Computed values

## ScCoAl (space group P-62m)
DFT (r2SCAN) results
interband contribution to ε_2 at 3 eV: 14
interband contribution to ε_2 at 5 eV: 6.0

## Fe3Si (space group I4/mmm)
DFT (r2SCAN) results
interband contribution to ε_2 at 0.5 eV: 49
interband contribution to ε_2 at 0.75 eV: 57
interband contribution to ε_2 at 1 eV: 58
interband contribution to ε_2 at 1.25 eV: 45
interband contribution to ε_2 at 1.5 eV: 33
interband contribution to ε_2 at 2 eV: 25